Computed values

At the r²SCAN with HSE06's shift level, amorphous silicon yttrium aluminum boron oxynitride (Si0.46Y0.25Al0.23B0.06O1.053N0.451) (remark: a learned potential made the glass) shows a theoretical Eg (Tauc) of 4.96 eV and a real part of the refractive index at 633 nm of 1.844.

According to r²SCAN+rVV10, amorphous Si8Te52S40 (remark: a learned potential made the glass) has a volumetric mass density of 4.300 g/cm^3, a modulus of elasticity of 17.8 GPa, a mean coordination number (MCN) of 2.28, a mean bond length ⟨d⟩ of 2.483 angstrom and a formation energy of -0.0483 eV/atom.

At the r²SCAN+rVV10 level, amorphous C-B (20 at.% B, balance C, 3.020 g/cm3) (remark: a learned potential made the glass) shows a modulus of elasticity of 613 GPa, a mean coordination number (MCN) of 3.87, a mean bond length ⟨d⟩ of 1.558 angstrom, a formation energy of 0.545 eV/atom and a hydrostatic stress (compression positive) of 13 GPa.

At the r²SCAN with HSE06's shift level, amorphous Ge32Te50Se13S5 (remark: a learned potential made the glass) shows a real part of the refractive index at 1550 nm of 3.874.

At the DFT-r2SCAN level, amorphous silicon barium lanthanum oxynitride (Si0.73Ba0.15La0.12O0.99N0.533) (remark: a learned potential made the glass) shows a low-frequency dielectric constant of 10.2.

At the r²SCAN+rVV10 level, amorphous silicon-boron-hydrogen (29 at.% Si, 66 at.% B and 5 at.% H, 2.212 g/cm3) (remark: a learned potential made the glass) shows a modulus of elasticity of 173 GPa, a mean coordination number (MCN) of 5.24, a mean bond length ⟨d⟩ of 1.933 angstrom, a formation energy of 0.259 eV/atom and a hydrostatic stress (compression positive) of -3.7 GPa.

At the r²SCAN+rVV10 level, amorphous C-B-N-Si (38 at.% B, 16 at.% N and 6 at.% Si, balance C, 3.247 g/cm3) (remark: a learned potential made the glass) shows a mean coordination number (MCN) of 4.19, a mean bond length ⟨d⟩ of 1.617 angstrom, a formation energy of 0.121 eV/atom and a hydrostatic stress (compression positive) of 26 GPa.

At the DFT-r2SCAN level, amorphous Zn0.68Al0.26In0.06O1.16 (remark: a learned potential made the glass) shows a low-frequency dielectric constant of 11.3.

According to r²SCAN+rVV10, amorphous Si0.5B0.3P0.2O1.95 (remark: a learned potential made the glass) has a volumetric mass density of 2.258 g/cm^3, a modulus of elasticity of 50.3 GPa, a mean number of nearest neighbours around a cation of 3.76, a mean bond length ⟨d⟩ of 1.542 angstrom and a formation energy of -2.69 eV/atom.

At the r²SCAN with HSE06's shift level, amorphous Zn50Ge22W20Si8 oxide (remark: a learned potential made the glass) shows a theoretical Eg (Tauc) of 4.13 eV and a real part of the refractive index at 633 nm of 1.862.

According to r²SCAN with HSE06's shift, amorphous Hf71Lu18Zr11 oxide (remark: a learned potential made the glass) has a theoretical Eg (Tauc) of 5.33 eV and a real part of the refractive index at 633 nm of 2.089.

At the r²SCAN+D3 level, amorphous S-Si (20 at.% Si, balance S) (remark: a learned potential made the glass) shows a formation energy of -0.364 eV/atom.

At the r²SCAN+rVV10 level, amorphous Ta0.5Bi0.25Ti0.25O2.12 (remark: a learned potential made the glass) shows a volumetric mass density of 7.318 g/cm^3, a modulus of elasticity of 85.2 GPa, a mean number of nearest neighbours around a cation of 5.80, a mean bond length ⟨d⟩ of 2.063 angstrom and a formation energy of -2.77 eV/atom.

At the r²SCAN+rVV10 level, amorphous silicon aluminum zirconium oxynitride (Si0.56Al0.22Zr0.22O1.328N0.375) (remark: a learned potential made the glass) shows a volumetric mass density of 3.387 g/cm^3, a modulus of elasticity of 118 GPa, a mean number of nearest neighbours around a cation of 4.52, a mean bond length ⟨d⟩ of 1.845 angstrom and a formation energy of -2.68 eV/atom.

At the r²SCAN+rVV10 level, amorphous Sb40S32Te28 (remark: a learned potential made the glass) shows a volumetric mass density of 4.996 g/cm^3, a modulus of elasticity of 20.4 GPa, a mean coordination number (MCN) of 2.58, a mean bond length ⟨d⟩ of 2.687 angstrom and a formation energy of -0.112 eV/atom.

At the r²SCAN+rVV10 level, amorphous carbon-hydrogen (95 at.% C and 5 at.% H, 3.288 g/cm3) (remark: a learned potential made the glass) shows a modulus of elasticity of 868 GPa, a mean coordination number (MCN) of 3.86, a mean bond length ⟨d⟩ of 1.527 angstrom, a formation energy of 0.561 eV/atom and a hydrostatic stress (compression positive) of 16 GPa.

According to r²SCAN+rVV10, amorphous Ti0.5Zr0.45Hf0.05Ox (remark: a learned potential made the glass) has a volumetric mass density of 4.976 g/cm^3, a modulus of elasticity of 139 GPa, a mean number of nearest neighbours around a cation of 6.15, a mean bond length ⟨d⟩ of 2.047 angstrom and a formation energy of -3.49 eV/atom.

According to r²SCAN with HSE06's shift, amorphous Pb50Ta50 oxide (remark: a learned potential made the glass) has a theoretical Eg (Tauc) of 3.90 eV and a real part of the refractive index at 633 nm of 2.227.

At the DFT-r2SCAN level, amorphous silicon yttrium oxynitride (Si0.76Y0.24O1.663N0.145) (remark: a learned potential made the glass) shows a low-frequency dielectric constant of 7.59.

According to DFT-r2SCAN, amorphous Fe0.36Co0.34B0.3 (remark: a learned potential made the glass) has a volumetric mass density of 7.577 g/cm^3, a mean coordination number (MCN) of 12.0, a mean bond length ⟨d⟩ of 2.386 angstrom and a formation energy of -0.0350 eV/atom.

According to r²SCAN with HSE06's shift, amorphous Ta0.95Ge0.05O2.48 (remark: a learned potential made the glass) has a theoretical Eg (Tauc) of 4.63 eV and a real part of the refractive index at 633 nm of 2.067.

According to r²SCAN with HSE06's shift, amorphous Hf0.85Si0.1Al0.05O1.98 (remark: a learned potential made the glass) has a theoretical Eg (Tauc) of 5.63 eV and a real part of the refractive index at 633 nm of 2.026.

At the r²SCAN+rVV10 level, amorphous C60Si19N16B5 at 3.125 g/cm³ (remark: a learned potential made the glass) shows a modulus of elasticity of 390 GPa, a mean coordination number (MCN) of 3.56, a mean bond length ⟨d⟩ of 1.627 angstrom, a formation energy of 0.127 eV/atom and a hydrostatic stress (compression positive) of 16 GPa.

According to r²SCAN with HSE06's shift, amorphous Al0.71B0.24Ti0.05O1.53 (remark: a learned potential made the glass) has a real part of the refractive index at 633 nm of 1.672.

According to r²SCAN+rVV10, amorphous Si38Y37B25 oxide (remark: a learned potential made the glass) has a volumetric mass density of 3.518 g/cm^3, a modulus of elasticity of 80.6 GPa, a mean number of nearest neighbours around a cation of 4.77, a mean bond length ⟨d⟩ of 1.959 angstrom and a formation energy of -3.21 eV/atom.

According to r²SCAN+rVV10, amorphous Si0.5P0.3K0.2O1.85 (remark: a learned potential made the glass) has a volumetric mass density of 2.374 g/cm^3, a modulus of elasticity of 45.9 GPa, a mean number of nearest neighbours around a cation of 4.63, a mean bond length ⟨d⟩ of 1.984 angstrom and a formation energy of -2.68 eV/atom.

At the r²SCAN+rVV10 level, amorphous Se0.45S0.4Te0.1As0.05 (remark: a learned potential made the glass) shows a volumetric mass density of 3.631 g/cm^3, a modulus of elasticity of 12.4 GPa, a mean coordination number (MCN) of 2.09, a mean bond length ⟨d⟩ of 2.312 angstrom and a formation energy of 0.0953 eV/atom.

According to r²SCAN with HSE06's shift, amorphous Hf75Lu25 oxynitride with 50% N (remark: a learned potential made the glass) has a theoretical Eg (Tauc) of 3.23 eV and a real part of the refractive index at 633 nm of 2.449.

At the DFT-r2SCAN level, amorphous Al70La30 oxide (remark: a learned potential made the glass) shows a low-frequency dielectric constant of 14.2.

At the r²SCAN with HSE06's shift level, amorphous Sb18Si18Te64 (remark: a learned potential made the glass; this method failed a lab check: Tauc gap, between like materials) shows a theoretical Eg (Tauc) of 0.957 eV.

According to r²SCAN+rVV10, amorphous lanthanum zirconium oxynitride (La0.6Zr0.4O1.457N0.162) (remark: a learned potential made the glass) has a volumetric mass density of 5.987 g/cm^3, a modulus of elasticity of 96.9 GPa, a mean number of nearest neighbours around a cation of 6.41, a mean bond length ⟨d⟩ of 2.357 angstrom and a formation energy of -3.49 eV/atom.

According to r²SCAN with HSE06's shift, amorphous Ge32Se68 (remark: a learned potential made the glass) has a real part of the refractive index at 1550 nm of 2.526.